HSE06 predicts that CrGeS3 (space group P2_1/m, No. 11) has a calculated smallest direct gap of 1.32 eV. r2SCAN+rVV10 predicts that BaSn3I8 (space group R-3m, No. 166) has a calculated smallest direct gap of 2.33 eV and a calculated fundamental gap including spin–orbit effects of 2.01 eV. HSE06 gives InVSe2 (space group Cm) a calculated smallest direct gap of 0.55 eV. HSE06 predicts that AgSbO(SeO3)2 (space group Cmcm, No. 63) has a calculated smallest direct gap of 3.27 eV, a calculated fundamental gap including spin–orbit effects of 3.24 eV and a calculated Eg^dir (with SOC) of 3.24 eV. HSE06 predicts that BiCuO2 (space group P63/mmc) has a calculated smallest direct gap of 2.64 eV, a calculated fundamental gap including spin–orbit effects of 1.06 eV and a calculated Eg^dir (with SOC) of 2.37 eV. GW (G0W0 from r2SCAN) gives Tl2BaMo2O8 (space group R-3m) a calculated smallest direct gap of 5.87 eV, a QP weight at the VBM of 0.79, a renormalisation factor Z at the conduction-band minimum of 0.79, a calculated fundamental gap including spin–orbit effects of 5.75 eV and a calculated Eg^dir (with SOC) of 5.75 eV. HSE06 predicts that CuIn2AsSe2 (space group I-4m2, No. 119) has a calculated smallest direct gap of 0.52 eV, a calculated fundamental gap including spin–orbit effects of 0.43 eV and a calculated Eg^dir (with SOC) of 0.43 eV. HSE06 predicts that Li2TlNbS4 (space group I-42m, No. 121) has a calculated smallest direct gap of 2.44 eV, a calculated fundamental gap including spin–orbit effects of 2.40 eV and a calculated Eg^dir (with SOC) of 2.40 eV. HSE06 gives Ba2VO3F (space group Pmmn, No. 59) a calculated smallest direct gap of 2.77 eV. HSE06 predicts that AcZnSbO5 (space group C2/c) has a calculated smallest direct gap of 4.02 eV, a calculated fundamental gap including spin–orbit effects of 4.00 eV and a calculated Eg^dir (with SOC) of 4.00 eV. GW (G0W0 from r2SCAN) gives Ba3MgTa2O9 (space group P-3m1, No. 164) a calculated smallest direct gap of 5.68 eV, a QP weight at the VBM of 0.76, a renormalisation factor Z at the conduction-band minimum of 0.82, a calculated fundamental gap including spin–orbit effects of 5.35 eV and a calculated Eg^dir (with SOC) of 5.55 eV. HSE06 predicts that NaZrVO5 (space group C2/c, No. 15) has a calculated smallest direct gap of 4.08 eV and a calculated fundamental gap including spin–orbit effects of 4.07 eV. HSE06 predicts that Sr2CrUO6 (space group P2_1/c, No. 14) has a calculated smallest direct gap of 3.85 eV. HSE06 predicts that KRhH2F8 (space group P-1, No. 2) has a calculated smallest direct gap of 2.14 eV. r2SCAN predicts that KHfF5 (space group Immm, No. 71) has a calculated smallest direct gap of 7.53 eV and a calculated fundamental gap including spin–orbit effects of 7.45 eV. r2SCAN gives Na2Rh2NpS6 (space group C2/m, No. 12) a calculated smallest direct gap of 0.93 eV. HSE06 gives MgGaAlTe3Se (space group P1, No. 1) a calculated smallest direct gap of 2.58 eV, a calculated fundamental gap including spin–orbit effects of 2.16 eV and a calculated Eg^dir (with SOC) of 2.35 eV. HSE06 predicts that Cs2MgI2Br2 (space group I4/mmm, No. 139) has a calculated smallest direct gap of 4.42 eV, a calculated fundamental gap including spin–orbit effects of 3.82 eV and a calculated Eg^dir (with SOC) of 4.09 eV. HSE06 predicts that TlHgMn2Cl8 (space group P-1, No. 2) has a calculated smallest direct gap of 0.53 eV and a calculated fundamental gap including spin–orbit effects of 0.47 eV. HSE06 predicts that CoTi3Se6 (space group R-3, No. 148) has a calculated smallest direct gap of 0.59 eV. HSE06 gives AgTeO4 (space group P-1) a calculated smallest direct gap of 1.99 eV and a calculated fundamental gap including spin–orbit effects of 1.75 eV. HSE06 predicts that LiBi3O4At2 (space group Amm2, No. 38) has a calculated smallest direct gap of 2.37 eV, a calculated fundamental gap including spin–orbit effects of 0.94 eV and a calculated Eg^dir (with SOC) of 0.99 eV. r2SCAN gives NdClF2 (space group Cmcm) (remark: 4f levels left out) a calculated smallest direct gap of 5.82 eV. HSE06 gives KAc2(IO6)(O2) (space group P2/m, No. 10) a calculated smallest direct gap of 3.96 eV, a calculated fundamental gap including spin–orbit effects of 3.74 eV and a calculated Eg^dir (with SOC) of 3.96 eV.